{"formula": "bare Mo(110) vs. β-Si₃N₄(0001) (6.0 nm⁻² OH, 6.0 nm⁻² NH)", "case": "initial uptake of bis(ethylbenzene)molybdenum with no inhibitor, precursor supplied at 10 Pa", "xc": "transition-state theory on optB88-vdW//r²SCAN+rVV10 (no better than guessing on published processes)", "remark": "r2SCAN+rVV10 missed its lab check on sticking probabilities; first steps on ideal surfaces, not a film's selectivity; the limits are for a further step that takes 1 s or no time; the slab has a lower form; this approach missed its lab check on selectivity; uptake on Mo(110) may be too high; uptake on hydroxylated Si3N4 may be too low", "lower bound on log₁₀(r_Mo(110)/r_Si₃N₄) for hydroxylated Si₃N₄ at 150 °C": 10.2, "lower bound on log₁₀(r_Mo(110)/r_Si₃N₄) for hydroxylated Si₃N₄ at 250 °C": 9.3, "lower bound on log₁₀(r_Mo(110)/r_Si₃N₄) for hydroxylated Si₃N₄ at 350 °C": 8.7, "upper limit of lg of the ratio of uptake rates, Mo(110) over hydroxylated Si₃N₄, at 150 °C": 13.7, "upper limit of lg of the ratio of uptake rates, Mo(110) over hydroxylated Si₃N₄, at 250 °C": 14.7, "upper limit of lg of the ratio of uptake rates, Mo(110) over hydroxylated Si₃N₄, at 350 °C": 15.2}